wurtzite gallium(III) nitride, beryllium interstitial defect neighboring a substitutional phosphorus impurity at the nitrogen site, charge +2, Cs symmetry, local vibrational mode: the 6th highest of 6, in a phonon gap by r2SCAN → vibration angle of the defect's Be atom with respect to the c-axis 46 degrees